First-principles data

Crystal, Method, Remark, Calculated gate dielectric bandgap [eV]
TiₓSi₁₋ₓO₂ (x = 0.6)/SiGe gate stack, dielectric-dependent PBE0, a learned potential made the glass; this method failed its lab check, 6.119
Zr₀.₉Mg₀.₁O₁.₉/monolayer MoS₂ gate stack, dielectric-dependent PBE0, a learned potential made the glass; this method failed its lab check, 5.519
amorphous Al0.9Hf0.1O1.55 on GaN, dielectric-dependent PBE0, a learned potential made the glass, 7.106
Be₀.₆Ta₀.₄O₁.₆/4H-SiC gate stack, dielectric-dependent PBE0, a learned potential made the glass, 6.222
Zr₀.₇Al₀.₃O₁.₈₅/4H-SiC gate stack, dielectric-dependent PBE0, a learned potential made the glass, 6.030
SiO₀.₄₄N₁.₀₄/GaSb gate stack, dielectric-dependent PBE0, a learned potential made the glass; this method failed its lab check, 5.788
ScO₁.₂₉N₀.₁₄/4H-SiC gate stack, dielectric-dependent PBE0, a learned potential made the glass, 5.055
amorphous La0.5Si0.5O1.07N0.46 on GaN, dielectric-dependent PBE0, a learned potential made the glass, 4.966
amorphous Ta0.6Sc0.4O2.1 on GaN, dielectric-dependent PBE0, a learned potential made the glass, 5.886
Ge₂In₂O₇/GaN gate stack, dielectric-dependent PBE0, a learned potential made the glass, 3.965
Si₀.₇Y₀.₃O₁.₈₅/GaAs gate stack, dielectric-dependent PBE0, a learned potential made the glass; this method failed its lab check, 7.811
Pr₀.₅Si₀.₅O₁.₀₇N₀.₄₆/GaN gate stack, dielectric-dependent PBE0, a learned potential made the glass; 4f levels left out, 4.995
amorphous Dy0.8Al0.2O1.5 on monolayer MoS2, dielectric-dependent PBE0, a learned potential made the glass; this method failed its lab check; 4f levels left out, 5.733
LaO₀.₉₁N₀.₃₉/GaN gate stack, dielectric-dependent PBE0, a learned potential made the glass, 2.800
Y₀.₉Hf₀.₁O₁.₅₅/SiGe₃ gate stack, dielectric-dependent PBE0, a learned potential made the glass; this method failed its lab check, 5.746
ZrₓSi₁₋ₓO₂ (x = 0.7)/GaN gate stack, dielectric-dependent PBE0, a learned potential made the glass, 6.225
amorphous Si0.8Zn0.2O1.8 on 4H-SiC, dielectric-dependent PBE0, a learned potential made the glass, 8.280
Be₀.₉La₀.₁O₁.₀₅/GaN gate stack, dielectric-dependent PBE0, a learned potential made the glass, 7.508
Si₀.₆Ba₀.₄O₁.₆/Si₃Ge gate stack, dielectric-dependent PBE0, a learned potential made the glass; this method failed its lab check, 7.304
Ga₀.₉Al₀.₁O₀.₉₁N₀.₃₉/Si gate stack, dielectric-dependent PBE0, a learned potential made the glass; this method failed its lab check, 3.426
Ga₀.₉Er₀.₁O₁.₀₉N₀.₂₇/GaN gate stack, dielectric-dependent PBE0, a learned potential made the glass; 4f levels left out, 3.889
Mg₀.₇In₀.₃O₁.₁₅/Ge gate stack, dielectric-dependent PBE0, a learned potential made the glass; this method failed its lab check, 4.047
Lu₀.₈Ti₀.₂O₁.₆/Si gate stack, dielectric-dependent PBE0, a learned potential made the glass; this method failed its lab check, 5.571
Si₀.₈B₀.₂O₁.₉/Si gate stack, dielectric-dependent PBE0, a learned potential made the glass; this method failed its lab check, 10.119